Calculated properties

PBEsol gives the (10-10) surface of La2Cu3Ga6 in P-62m (19.7 Å film) (remark: doubtful: the cells may differ in a second way, such as a distortion that only some of them made, so their differences needn't come from the stated change) a workfunction of 3.6 eV.

HSE06 predicts that the As_Se defect in Mg₂CdZnSe₄ in I-42m, no. 121 (site fraction 1/16) (remark: doubtful: it includes the strain energy of another functional's geometry) has a substitution energy of 2.9 eV.

r²SCAN+rVV10 predicts that a HfRhNiZn(100) slab in I-4m2, no. 119 (slab thickness = 10.1 Å) has a workfunction of 4.4 eV.

HISS predicts that an ordered Mg₀.₇₅Zn₀.₂₅O(010) slab in Cm, no. 8 (slab thickness = 4.9 Å) has a computed minimum direct band gap of 4.809 eV.

PBEsol gives a ScIrGa(100) slab in Pnma, no. 62 (slab thickness = 9.5 Å) a surface energy σ of 1.6 J/m2.

r2SCAN predicts that the Zn_Ag defect (site 2 of 2) in 4H hexagonal Ag (site fraction 1/36) has a DOS near EF (about ±0.4 eV) of 0.241 states/eV per atom.

r2SCAN predicts that the neutral V_Pt defect (site 1 of 3) in Pt₅Ag₃ in Cm, no. 8 (supercell of 32 atoms) has a DOS near EF (about ±0.4 eV) of 0.720 states/eV per atom.

MS1 gives a Ta₆Ru₅Rh(110) slab in C2/m, no. 12 (slab thickness = 8.1 Å) a workfunction of 4.2 eV.

SevenNet-0 (machine-learned potential) predicts that a neutral Ge vacancy (site 1 of 2) in GeSi3 in P31m (72-atom cell, Si-rich) has a formation enthalpy of 2.5 eV.

PET-OMat-S+D3(BJ) (machine-learned potential) predicts that CdHg₃S₃Se in Amm2, no. 38 has an average volume per atom of 27 Å3/atom.

HISS gives an Y₂MnAsO₈(100) slab in I-4m2, no. 119 (slab thickness = 7.1 Å) a conduction band minimum below the vacuum level of 4.6 eV.

GFN1-xTB (tight binding) predicts that W substituting for Ti in anti-CdI2-type Ti2O in P-3m1 (1 in 18) has a DOS near EF (about ±0.4 eV) of 2.550 states/eV per atom.

r2SCAN gives the Cu_Ca defect in titanite-type CaGe₂O₅ in C2/c, no. 15 (site fraction 1/4) a computed largest spacing between adjacent energy levels near the Fermi level of 1.535 eV and a computed energy separation between the highest filled and lowest empty states of 1.313 eV.

HSE06 predicts that Y₄ZnSe₃ in I4/mmm, no. 139 has a DOS near EF (about ±0.4 eV) of 0.368 states/eV per atom.

PBEsol predicts that V₅GaB₂ in I4/mcm, no. 140 has a DOS near EF (about ±0.4 eV) of 0.618 states/eV per atom.

r2SCAN gives CoPtNiAl in R3m (remark: doubtful: it includes the strain energy of another functional's geometry) a ΔHf of -0.2 eV/atom.